Task: estimate the DFT-HSE06 result for the (1 0 0) face of tetragonal Co-Ni-Al compound Co2NiAl (I-4m2, no. 119) (3.6 Å film).
Answer: total magnetic moment per atom 1.16 μB/atom

Q: What does r²SCAN+rVV10 give for triclinic NiSe5SF2 (P1, no. 1) (remark: doubtful: it includes the strain energy of another functional's geometry)?
A: The NiS6F2–NiSe6F2 mixing energy (P-1 endmembers as reference) is 8.339 meV atom⁻¹.

Q: What does PET-MAD-S 1.6 (machine-learned potential) give for a Mg-for-Zn substitution (site 2 of 2) in tetragonal Pd-Zn-Bi compound Pd12Zn3Bi (P4/mmm, no. 123) (1 in 6)?
A: The substitutional energy is -0.49 eV.

Task: estimate the DFT-HSE06 result for a (100) slab of Zr-Ag-Al compound ZrAgAl (about 11 Å thick, with Cu for the outermost Ag).
Answer: calculated band-gap energy 0.00 eV